Simulation summary

Calculations on HgCdPCl in Pmma with r2SCAN+rVV10 yield a ΔHf of -0.55 eV atom⁻¹.
Calculations on SnPtO4 in I41md, No. 109 with r2SCAN yield a ρ_calc of 9.10 g/cc, a decomposition energy ΔEd (compound minus competing phases) of 18 meV atom⁻¹ and a cohesive energy (E_coh) of 4.61 eV atom⁻¹.
Calculations on InCo2Y2 in Cmmm, No. 65 with r2SCAN yield a maximum local moment m_max of 1.55 Bohr magnetons, a saturation magnetic polarisation Js of 0.00 T, a magnitude of the spin polarization at the Fermi level of 0.00 % and an energy of the lowest non-ferromagnetic order relative to the ferromagnetic state of -36 meV per magnetic atom.
With r2SCAN+rVV10, we obtain for Sm2Be2GeO7 in P-421m a shear modulus G of 88 GPa and a Young's modulus of 224 GPa.
Calculations on WGe2 (tungsten digermanide) in Pnma, No. 62 with r2SCAN yield a cell volume per atom of 15.7 A^3/atom.
When IrO2 (P42/mnm) is measured, the formation enthalpy is -240.16 kJ/mol, or -0.8297 eV/atom (298 K). Calculations on rutile iridium oxide with r2SCAN yield a ΔHf of -0.95 eV atom⁻¹.
With r2SCAN, we obtain for Ag2Mg4La in P42/mnm, No. 136 a ρ_calc of 4.69 g/cc, a decomposition energy ΔEd (compound minus competing phases) of -6 meV atom⁻¹, a cohesive energy (E_coh) of 2.58 eV atom⁻¹ and a DOS at EF of 0.48 per eV per atom.
Calculations on Ni2SrGe in P63/mmc, No. 194 with r2SCAN+rVV10 yield a ρ_calc of 6.14 g/cc, a decomposition energy ΔEd (compound minus competing phases) of 5 meV atom⁻¹, a cohesive energy (E_coh) of 4.36 eV atom⁻¹ and a DOS at EF of 0.55 per eV per atom.